Calculated properties

- Li₂AgLuCl₆ in C2: DFT (r2SCAN) E_f -1.97 eV/atom
- CuCr2O4 in I41/amd, start: HSE06: spin-polarised G₀W₀@HSE06 (with PBEsol+U's spin-orbit coupling added) QP band gap Eg (G0W0/HSE06, with SOC) 2.69 eV, conduction-band-edge exchange splitting ΔEex (G₀W₀/HSE06 + SOC) 1.40 eV, E(lowest empty d) − E_CBM (G₀W₀/HSE06 + SOC) 0.00 eV
- Ce₂Ir₅B₂ in R-3m: PBEsol with Hubbard-I f levels calculated band gap in the Hubbard-I approximation (zero or set by a 4f level) 0.0 eV
- TlCdI₃ in R3c: HSE06, on r2SCAN+rVV10's cells pressure coefficient of the HSE06 band gap 116.7 meV per GPa
- CaFe₂Ni₃ in P6/mmm, double counting: fixed, kelvin: 600: PBEsol+DMFT at 600 K with a fixed double counting minimum of the magnetic-ion character at the VBM and at the CBM (DMFT, 0 if gapless or if the gap is set by a wide band) 0.0 %
- ordered YI₀.₅Cl₂.₅ in Amm2: r2SCAN+rVV10 volume per atom 33.4 Å³ per atom
- Cs₂Zr₂O₅ in P-6m2: DFT (r2SCAN) D_calc 4.71 g/cm3, E_hull (compound itself excluded from the hull) 70 meV per atom, cohesive energy Ec 5.95 eV/atom
- Y₃TiSb₅ in P6₃/mcm: the learned potential PET-MAD, at its own relaxed structure and not DFT's MLIP-relaxed volume 25.42 Å³ per atom, MLIP formation energy (MLIP-relaxed structures) -0.982 eV/atom, MLIP energy above competing phases (MLIP-relaxed structures) 95 meV per atom
- ScMgAl₄ in F-43m: DFT (r2SCAN) volume per atom 18.1 Å³ per atom
- ZnRhF₇ in Imma: DFT-PBE volume per atom 17.2 Å³ per atom
- NaOs2O4 in P-1: r2SCAN+rVV10 D_calc 9.04 g/cm3, E_hull (compound itself excluded from the hull) 219 meV per atom, cohesive energy Ec 5.32 eV/atom
- Li₃Sc(BO₃)₂ in P2₁/c: r2SCAN+rVV10 magnetic moment 0.00 μ_B/atom
- CaBi₂ in I4₁/amd: DFT (r2SCAN) magnetic moment 0.00 μ_B/atom
- Z-phase CrTaN: DFT (r2SCAN) largest atomic magnetic moment 0.89 μ_B, magnetization 0.00 T, magnitude of the spin polarisation of the Fermi-level density of states 0.0 %
- TlMn₂F₆ in Fm-3m: DFT (r2SCAN) E_f -2.69 eV/atom
- As₂Se₃ in P-3m1: diffusion Monte Carlo on cohesion (with LDA's fixed nodes, against r2SCAN+rVV10) cohesive energy correction ΔE_coh from diffusion quantum Monte Carlo -0.23 eV/atom
- CsLi₂AsS₄ in I-42m: hybrid DFT (HSE06) calculated bandgap 2.97 eV
- CsAl₂NbO₆ in P-1: DFT (r2SCAN) calculated bandgap 3.69 eV
- Nb₄NiP in I422: DFT (r2SCAN) D_calc 8.18 g/cm3, cohesive energy Ec 6.23 eV/atom, DOS at the Fermi level 0.61 per eV per atom
- Mg₂In₂O₅ in Cmcm: DFT (r2SCAN) volume per atom 11.0 Å³ per atom
- TiRuO₄ in I4₁/a, transition: Néel: r2SCAN+U fit to orders, Monte Carlo Néel point from a spin-model fit to magnetic orders 273 K
- AuMo₂S₄Br in Cmm2: r2SCAN+rVV10 incompressibility 41 GPa
- AgF2 in Immm: r2SCAN+rVV10 magnetic moment 0.00 μ_B/atom
- NaMg2PCl2 in P-3m1: derived from G0W0 with the Bethe-Salpeter equation (from r2SCAN) calculated distance of the optical gap E_opt from 4.4 eV 0.58 eV